First-principles data

Within RPBE, Ir-substituting S at the [001] symmetric tilt Σ5 (310) grain boundary in CsCl-type IrAl (area per solute atom of 0.85 nm²) (remark: not checked against measurements; the solute relaxes over 1 Å off that site) is found to have an impurity segregation energy at the most favourable site with respect to a substitutional lattice site in bulk IrAl (negative = exothermic) of -1.55 eV.
Within r2SCAN, S substituting for Al at the IrAl(110)/Ta-terminated WC-type TaN(0001) coincidence interface (interfacial solute density of one atom per 1.14 nm², 9:16 surface cells in coincidence at 5.9°, TaN side strained by -0.4% and -4.2%) (remark: not checked against measurements; an idealized interface, with no sites tried inside the TaN) is found to have an impurity segregation energy at the most favourable site with respect to a substitutional lattice site in bulk IrAl (negative = exothermic) of -2.17 eV.
Within PBEsol, copper substituted for aluminum at the coincidence interface of IrAl(110) and oxygen-terminated alpha-quartz SiO2(0001) (interfacial solute density of one atom per 1.27 nm², 10:6 surface cells in coincidence at 0°, SiO2 side strained by 1.4% and -0.6%) (remark: not checked against measurements; an idealized interface, with no sites tried inside the SiO2; the partner has distorted) is found to have an impurity segregation energy at the most favourable site with respect to a substitutional lattice site in bulk IrAl (negative = exothermic) of 0.77 eV.